Calculated properties

* RhIn<sub>3</sub> (P4<sub>2</sub>/mnm), +2.25% biaxial strain in the (110) plane: PET-OMat-S (machine-learned potential) atomic volume 24 Å3/atom